When Sc4TaCd5 (space group #123) is calculated with MACE-MPA-0 (machine-learned potential), the elastic stiffness coefficient c11 is 69.72 GPa, the elastic stiffness coefficient c12 is 75.28 GPa, the elastic stiffness coefficient c13 is 65.93 GPa, the elastic stiffness coefficient c33 is 92.07 GPa and the elastic stiffness coefficient c44 is 64.09 GPa.
When TiFe3 (space group Pm-3m) is calculated with DFT (PBEsol) (remark: doubtful: the cell is unstable against strain in DFT), the elastic stiffness coefficient c11 is 125.7 GPa, the elastic stiffness coefficient c12 is 208.1 GPa and the elastic stiffness coefficient c44 is 34.35 GPa.
We ran PBEsol+D3(BJ) on LiSe (space group #194) and found that its elastic stiffness coefficient c11 is 48.74 GPa, its elastic stiffness coefficient c12 is 51.15 GPa, its elastic stiffness coefficient c13 is 13.33 GPa, its elastic stiffness coefficient c33 is 119.5 GPa and its elastic stiffness coefficient c44 is 15.76 GPa.
We ran PET-MAD-S 1.6 (machine-learned potential) on GeHf2C2Sn (space group #119) (remark: doubtful: it relaxed to a cell whose proportions differ from the given one's by over 8%) and found that its elastic stiffness coefficient c11 is 158.7 GPa, its elastic stiffness coefficient c12 is 62.36 GPa, its elastic stiffness coefficient c13 is 100.8 GPa, its elastic stiffness coefficient c33 is 217.1 GPa and its elastic stiffness coefficient c44 is -151.3 GPa.
We ran PET-OMat-S (machine-learned potential) on TiNb2In (space group P42/mmc) and found that its elastic stiffness coefficient c11 is 166.0 GPa, its elastic stiffness coefficient c12 is 109.1 GPa, its elastic stiffness coefficient c13 is 99.85 GPa, its elastic stiffness coefficient c33 is 186.4 GPa and its elastic stiffness coefficient c44 is 13.55 GPa.
We ran DFT (r2SCAN) on Nb2Pd3Ag (space group #99) (remark: doubtful: the cell is unstable against strain in DFT) and found that its elastic stiffness coefficient c11 is 195.9 GPa, its elastic stiffness coefficient c12 is 230.6 GPa, its elastic stiffness coefficient c13 is 144.8 GPa, its elastic stiffness coefficient c33 is 304.4 GPa and its elastic stiffness coefficient c44 is 73.86 GPa.
When CaGeAs2 (space group I-42d) (at 0.5 GPa) is calculated with DFT (PBEsol), the elastic stiffness coefficient c11 is 113.9 GPa, the elastic stiffness coefficient c12 is 49.75 GPa, the elastic stiffness coefficient c13 is 33.74 GPa, the elastic stiffness coefficient c33 is 36.75 GPa and the elastic stiffness coefficient c44 is 8.55 GPa.
When Rb2KAu3Bi2 (space group #166) is calculated with PET-OMat-S (machine-learned potential), the elastic stiffness coefficient c11 is 20.15 GPa, the elastic stiffness coefficient c12 is 5.96 GPa, the elastic stiffness coefficient c13 is 11.73 GPa, the elastic stiffness coefficient c33 is 36.03 GPa and the elastic stiffness coefficient c44 is 6.45 GPa.
We ran PET-OMat-S (machine-learned potential) on RuFe3Cd4 (space group #123) (remark: doubtful: the cell is unstable against strain in DFT) and found that its elastic stiffness coefficient c11 is 87.37 GPa, its elastic stiffness coefficient c12 is 121.3 GPa, its elastic stiffness coefficient c13 is 86.86 GPa, its elastic stiffness coefficient c33 is 152.8 GPa and its elastic stiffness coefficient c44 is 56.28 GPa.
We ran DFT (PBEsol) on CsPbSiO3F (space group P-6m2) (on the lattice of CsPbCO3F) and found that its elastic stiffness coefficient c11 is 132.2 GPa, its elastic stiffness coefficient c12 is 65.26 GPa, its elastic stiffness coefficient c13 is 43.20 GPa, its elastic stiffness coefficient c33 is 112.9 GPa and its elastic stiffness coefficient c44 is -1.90 GPa.
We ran PET-OMat-S (machine-learned potential) on Ni3N2 (space group #167) and found that its elastic stiffness coefficient c11 is 235.3 GPa, its elastic stiffness coefficient c12 is 278.6 GPa, its elastic stiffness coefficient c13 is 169.2 GPa, its elastic stiffness coefficient c33 is 157.6 GPa and its elastic stiffness coefficient c44 is 25.47 GPa.
When Pt6Al (space group #148) is calculated with PET-OMat-S (machine-learned potential), the elastic stiffness coefficient c11 is 317.3 GPa, the elastic stiffness coefficient c12 is 208.2 GPa, the elastic stiffness coefficient c13 is 135.9 GPa, the elastic stiffness coefficient c33 is 345.3 GPa and the elastic stiffness coefficient c44 is -3.64 GPa.
When AuCd4 (space group I4/mmm) is calculated with PET-MAD-S 1.6 (machine-learned potential) (remark: doubtful: the cell is unstable against strain in DFT), the elastic stiffness coefficient c11 is 59.88 GPa, the elastic stiffness coefficient c12 is 63.50 GPa, the elastic stiffness coefficient c13 is 55.64 GPa, the elastic stiffness coefficient c33 is 73.49 GPa and the elastic stiffness coefficient c44 is -4.72 GPa.
When Al5N4As (space group #166) is calculated with PET-OMAD-S (machine-learned potential), the elastic stiffness coefficient c11 is 374.6 GPa, the elastic stiffness coefficient c12 is 124.6 GPa, the elastic stiffness coefficient c13 is 134.7 GPa, the elastic stiffness coefficient c33 is 64.66 GPa and the elastic stiffness coefficient c44 is 59.75 GPa.
We ran PET-OMat-S (machine-learned potential) on Sc4Fe (space group #87) and found that its elastic stiffness coefficient c11 is 70.77 GPa, its elastic stiffness coefficient c12 is 51.34 GPa, its elastic stiffness coefficient c13 is 38.74 GPa, its elastic stiffness coefficient c33 is 124.8 GPa and its elastic stiffness coefficient c44 is 24.02 GPa.
When RbAuC2 (space group #131) is calculated with SevenNet-0 (machine-learned potential), the elastic stiffness coefficient c11 is 165.9 GPa, the elastic stiffness coefficient c12 is 2.76 GPa, the elastic stiffness coefficient c13 is 5.41 GPa, the elastic stiffness coefficient c33 is 13.46 GPa and the elastic stiffness coefficient c44 is 0.23 GPa.